Ca diffusion by exchange with a vacancy in Ru2Al3 (space group I4/mmm, no. 139) (Ru-site substitutional–vacancy pair, vacancy also on the Ru site) was studied in r²SCAN (remark: not checked against measurements; activation energies built on it missed their lab check), where its in-plane migration barrier, (001) plane equals 3.77 eV, its upper bound on the 3D migration barrier equals 9.16 eV and its highest transition-state energy among the impurity hops, referenced to the ground-state impurity–vacancy complex equals 3.77 eV. Within r²SCAN, Zn migration by the vacancy mechanism in ZrSi2 (space group Cmcm) (on Si's site, paired with a vacancy of Si, axes c < a < b) (remark: not checked against measurements; activation energies built on it missed their lab check) is found to have a diffusion barrier along [001] of 1.29 eV, an upper bound on the migration barrier within the (010) plane of 1.38 eV, an upper bound on the 3D migration barrier of 1.80 eV and a highest transition-state energy among the impurity hops, referenced to the ground-state impurity–vacancy complex of 1.27 eV. Within r²SCAN, diffusion of the pair of substitutional Cl and a vacancy on Si sites along the coincidence interface of tetragonal MoSi2(110) with β-Si3N4(0001) (matched at 3:1 surface cells, rotated by 29.9°, Si3N4 strained by 3.1% and 2.8%) (remark: this method missed its lab check; an idealized interface) is found to have a diffusion barrier along [-111] of 3.34 eV, an in-plane diffusion barrier ⊥ [-111] of 3.34 eV, a lowest-direction migration energy relative to bulk of 1.82 eV and a migration barrier in the easiest direction minus the bulk's, plus the segregation energy of -0.61 eV. Within PBEsol, diffusion of the O self-interstitial in bulk corundum Al2O3 (charge 0) (remark: the same calculation in r2SCAN missed its lab check) is found to have a migration energy barrier of 1.11 eV.